Simulation summary

* monoclinic Cu2GaAlTe4 in C2, monoclinic: an optimally tuned hybrid (PBE-based) tuned percentage of short-range HF exchange 31.9 %, spread Ω of the Wannier function used in the optimal tuning 3.13 Å²
* MgIn2Te4 in I-4: an optimally tuned hybrid (PBE-based) tuned percentage of short-range HF exchange 33.1 %, spread Ω of the Wannier function used in the optimal tuning 3.15 Å²
* tetragonal Li3CuO3 in P4_2/mnm, tetragonal: an optimally tuned hybrid (PBE-based) tuned percentage of short-range HF exchange 25.1 %, spread Ω of the Wannier function used in the optimal tuning 0.87 Å²
* tetragonal RbAlTe2 in I4/mcm, tetragonal: an optimally tuned hybrid (PBE-based) tuned percentage of short-range HF exchange 39.1 %, spread Ω of the Wannier function used in the optimal tuning 2.99 Å²
* monoclinic K2Sb4O11 in C2/m, monoclinic: an optimally tuned hybrid (PBE-based) tuned percentage of short-range HF exchange 26.2 %, spread Ω of the Wannier function used in the optimal tuning 0.91 Å²
* monoclinic Ag2In2Te3S in C2, monoclinic: an optimally tuned hybrid (PBE-based) tuned percentage of short-range HF exchange 30.3 %, spread Ω of the Wannier function used in the optimal tuning 3.25 Å²
* monoclinic Mg2ZnTe3 in Cc, monoclinic: an optimally tuned hybrid (PBE-based) tuned percentage of short-range HF exchange 39.9 %, spread Ω of the Wannier function used in the optimal tuning 2.83 Å²
* monoclinic Sb2AsSe2 in C2/m, monoclinic: an optimally tuned hybrid (PBE-based) tuned percentage of short-range HF exchange 21.1 %, spread Ω of the Wannier function used in the optimal tuning 6.00 Å²
* tetragonal Ca2PbSnTe4 in P4/mmm, tetragonal: an optimally tuned hybrid (PBE-based) tuned percentage of short-range HF exchange 31.2 %, spread Ω of the Wannier function used in the optimal tuning 6.37 Å²
* trigonal BaCu2GeSe4 in P3_121, trigonal: an optimally tuned hybrid (PBE-based) tuned percentage of short-range HF exchange 33.3 %, spread Ω of the Wannier function used in the optimal tuning 2.64 Å²
* hexagonal Ca3GaN3 in P6_3/m, hexagonal: an optimally tuned hybrid (PBE-based) tuned percentage of short-range HF exchange 16.2 %, spread Ω of the Wannier function used in the optimal tuning 1.89 Å²
* defect chalcopyrite CdGa2Te4 in I-4: an optimally tuned hybrid (PBE-based) tuned percentage of short-range HF exchange 29.6 %, spread Ω of the Wannier function used in the optimal tuning 3.69 Å²
* hexagonal La2Si3O9 in P6_3/m, hexagonal: an optimally tuned hybrid (PBE-based) tuned percentage of short-range HF exchange 33.2 %, spread Ω of the Wannier function used in the optimal tuning 0.96 Å²
* orthorhombic BaMg2O3 in Immm, orthorhombic: an optimally tuned hybrid (PBE-based) tuned percentage of short-range HF exchange 27.4 %, spread Ω of the Wannier function used in the optimal tuning 1.53 Å²
* Sb8O(NO3)(PO4)7 in Cm: an optimally tuned hybrid (PBE-based) tuned percentage of short-range HF exchange 24.5 %, spread Ω of the Wannier function used in the optimal tuning 0.99 Å²
* Ba2Ti3Nb4O18 in P21/c: an optimally tuned hybrid (PBE-based) tuned percentage of short-range HF exchange 22.0 %, spread Ω of the Wannier function used in the optimal tuning 1.12 Å²